{"formula": "Al(110)/CdAs2(100) interface, lattice match 3", "xc": "r²SCAN+rVV10", "remark": "this method failed a lab check: work of separation", "interface separation energy [J/m^2]": 1.02}